Computed values

Compound; Space group; Case; Theory; Remark; Result
NbV7B8; C2; -; HSE12s; -; D(E) averaged from about 0.4 eV below to about 0.4 eV above E_F 0.270 states/eV per atom
ordered TaW2.5Mo0.5N4; P1; -; r²SCAN; -; D(E) averaged from about 0.4 eV below to about 0.4 eV above E_F 0.436 states/eV per atom
InCuAg4; P4/mmm; V(Ag)^{0} center (12-fold site), supercell of 24 atoms; DFT-LDA; -; D(E) averaged from about 0.4 eV below to about 0.4 eV above E_F 0.319 states/eV per atom
GaCa3O; Pm-3m; Pb(Ga) center, 1 out of 7; SCAN+rVV10; -; D(E) averaged from about 0.4 eV below to about 0.4 eV above E_F 0.501 states/eV per atom
L12 NbRu3; Pm-3m; Cr substituting for Ru, 1 in 24; HSE; -; "D(E) averaged from about 0.4 eV below to about 0.4 eV above E_F 0.704 states/eV per atom; spin polarization near the Fermi level 2.22 %; largest local magnetic moment (spin contribution) 3.386 μB"
NbMoAs3; C2/m; Mo(Nb)^{0} center, supercell of 30 atoms; BEEF-vdW; -; D(E) averaged from about 0.4 eV below to about 0.4 eV above E_F 0.488 states/eV per atom
B2 AlIr; Pm-3m; Sb(Ir) center, 1 out of 16; DFT-LDA; -; D(E) averaged from about 0.4 eV below to about 0.4 eV above E_F 0.357 states/eV per atom
CuY4SeS2; P2/m; -; HSE; -; D(E) averaged from about 0.4 eV below to about 0.4 eV above E_F 0.438 states/eV per atom
Cu5Mg; R32; N(i)^{0} center, supercell of 24 atoms; r²SCAN; -; D(E) averaged from about 0.4 eV below to about 0.4 eV above E_F 0.295 states/eV per atom
In4SnMgSe8; R3m; V(In)^{0} center (4-fold site), supercell of 28 atoms; HSE; -; D(E) averaged from about 0.4 eV below to about 0.4 eV above E_F 0.082 states/eV per atom
φ-Al10Mn3; -; Ag(Mn) center, 1 out of 6; GGA-PBEsol; -; "D(E) averaged from about 0.4 eV below to about 0.4 eV above E_F 0.484 states/eV per atom; spin polarization near the Fermi level -2.30 %; net magnetic moment of the simulation cell (spin only) 4.452 μB; largest local magnetic moment (spin contribution) 1.068 μB"
Hf3Zr2S6Te4; P1; -; rVV10; doubtful: it relaxed to a cell whose proportions differ from the given one's by over 8%; D(E) averaged from about 0.4 eV below to about 0.4 eV above E_F 0.237 states/eV per atom
NiCu3Al2; P3m1; Si substituting for Al (site 3 of 4), 6.25% Si; r²SCAN; doubtful: the cells may be in different spin or electronic states, so their differences needn't come from the stated change; "D(E) averaged from about 0.4 eV below to about 0.4 eV above E_F 0.457 states/eV per atom; net magnetic moment of the simulation cell (spin only) 1.923 μB"
Sc5AsSe4; Immm; neutral Se vacancy (site 1 of 2), 30-atom cell; GGA-PBEsol; -; D(E) averaged from about 0.4 eV below to about 0.4 eV above E_F 0.542 states/eV per atom
W3NbS2Se6; Imm2; Se(S)^{0} center, supercell of 24 atoms; r²SCAN+D3(BJ); -; D(E) averaged from about 0.4 eV below to about 0.4 eV above E_F 0.313 states/eV per atom
Pd4Zr3Ge2Si2; C2/m; Pd(Ge)^{0} center, supercell of 33 atoms; HSE; -; D(E) averaged from about 0.4 eV below to about 0.4 eV above E_F 0.331 states/eV per atom